{"formula": "polar orthorhombic (Pca21) HfO2 with Mg on 3.12% of the cation sites and compensating vacancies on 1.56% of the O sites", "case": "(001) epitaxial film, biaxial strain of -2%, alloy modelled by one Hf31MgO63 SQS, spatially uniform switching by oxygen transit through the metal planes, via Pbcm", "xc": "DFT (PBEsol)", "remark": "not checked against measurements", "ΔE_sw (switching barrier) [meV per formula unit]": 139.2, "ΔE(reversed − initial), same dopant site occupancy [meV per formula unit]": -0.1, "ferroelectric polarization P_s along c, half of the total reversal 2P_s [μC/cm2]": 65.7}
{"formula": "polar o-HfO2 with 6.25% of the cations replaced by Ti", "case": "(111) film with ε_xx = ε_yy = +2% in the film plane, one Hf30Ti2O64 SQS supercell, homogeneous reversal, former spacer layers carrying the polarization afterwards and former polar layers acting as spacers", "xc": "HSE06 on r²SCAN+rVV10 geometries", "remark": "not checked against measurements; may be too low, as this method's own top may lie elsewhere", "ΔE_sw (switching barrier) [meV per formula unit]": 11.3}